Simulation summary

ZnMnS2 (space group R3m) by r2SCAN shifted to the HSE06 gap => onset of direct absorption at 1 per μm 3.36 eV, computed onset above band gap 0.25 eV, onset of direct absorption at 10 per μm 3.78 eV, direct absorption at 589 nm 0.00 per μm, efficiency of an ideal solar cell 0.5 μm thick by direct absorption 2.1 %
triclinic NaMo$_2$O$_2$(PO$_4$)(P$_2$O$_7$) (space group P-1, No. 2) by r2SCAN+U shifted to the HSE06 gap => onset of direct absorption at 1 per μm 3.36 eV, computed onset above band gap 0.11 eV, onset of direct absorption at 10 per μm 4.84 eV, direct absorption at 589 nm 0.00 per μm, efficiency of an ideal solar cell 0.5 μm thick by direct absorption 1.1 %
KNbCl6 (space group C2/c) by r2SCAN+rVV10 shifted to the HSE06 gap => onset of direct absorption at 1 per μm 3.33 eV, computed onset above band gap 0.09 eV, onset of direct absorption at 10 per μm 3.44 eV, direct absorption at 589 nm 0.00 per μm, efficiency of an ideal solar cell 0.5 μm thick by direct absorption 2.1 %
monoclinic C$_{12}$H$_{11}$ClO (space group Cc, No. 9) by r2SCAN+rVV10 shifted to the HSE06 gap => onset of direct absorption at 1 per μm 2.89 eV, computed onset above band gap 0.00 eV, onset of direct absorption at 10 per μm 3.15 eV, direct absorption at 589 nm 0.00 per μm, efficiency of an ideal solar cell 0.5 μm thick by direct absorption 5.9 %